Simulation summary

| formula | symmetry | system | method | remark | result |
|---|---|---|---|---|---|
| isolated neutral H–Ar atom pair | - | pair energy minus the sum of the isolated-atom energies, lowest state found | scalar-relativistic ωB97M-V | not checked against measurements | interatomic potential energy U(r) at r = 2 Å 0.464 eV; interatomic potential energy U(r) at r = 2.2 Å 0.281 eV; interatomic potential energy U(r) at r = 2.4 Å 0.171 eV; interatomic potential energy U(r) at r = 2.6 Å 0.105 eV |
| aqueous conversion of [La(C2O4)(H2O)7]⁺ (capped square antiprismatic, singlet, ligand bound by 2 carboxyl O) to [La(C2O4)(H2O)6]⁺ (dodecahedral, singlet, ligand bound by 2 carboxyl O) | - | balanced by liquid water; ligand, in any protonation state: oxalate | ωB97M-V/SMD//B3LYP-D4 with no outer waters | not checked against measurements | standard Gibbs free energy change at 25 °C -0.2 kJ mol⁻¹ |
| Mo(CO)₂⁻ formation from gaseous Mo(C₂H₄)(CO)₂ by electron-induced dipolar dissociation with loss of C₂H₄⁺ | - | - | B2GP-PLYP-D3(BJ)//ωB97X-D3(BJ) | not checked against measurements | thermochemical onset at 0 K 11.03 eV |
| Hf1 O4 Zr1 | Pc | Ga-on-Hf substitution (GaHf), N↑ − N↓ equivalent to 0 μB at q = -1 and 1 μB at q = -2 | DD-r²SCAN | one charge is never the lowest (negative U); from an extrapolated curve; such barriers missed their lab check, and real ones can be far lower | classical activation energy for electron capture at charge -1, from the CC diagram 0.16 eV; ΔEb for e⁻ capture (Marcus), initial charge state -1 0.15 eV |
| cyclo[C(CHC)CH(O)CCHCHCH]* + O* → cyclo[C(CHC)CCHCHCCH(O)]* + OH* on Ru(101̄5) | - | - | r²SCAN+rVV10//rev-vdW-DF2 | the same calculation in rev-vdW-DF2 missed its lab check | ΔE‡ from the separately adsorbed reactants 1.83 eV |
| hydroxylated anatase TiO₂(001) [4.7 terminal OH nm⁻², 4.7 OH nm⁻² → Cl] | - | A = 1.28 nm² per surface cell | r²SCAN+rVV10 | - | back bonds broken per computational cell 0.0 |
| the reaction CH3NH* → CH3* + NH* on Ni-terminated δ-Ni2Si(100) (axes b < a < c) | - | - | RPBE//rev-vdW-DF2 | not checked against measurements | energy change of the surface reaction, each species adsorbed on its own 0.40 eV |
| N substituting for O at the 180° domain wall on (100) in ferroelectric orthorhombic (Pca2_1) Hf₀.₅Zr₀.₅O₂ | - | DW with tetragonal motif retained and polar layers lined up, [001] layered cation order, net defect charge -1 e, frac. coords (0.25, 0.25, 0.25) in the nonpolar parent, O site (CN 4), 51 Å² of DW per defect | HSE06 on r²SCAN+rVV10 geometries | not checked against measurements; the fixed cell favours places midway through a step; uncorrected for its images' field, which can attract the wall | Eb to the domain wall (positive if attractive) -0.018 eV |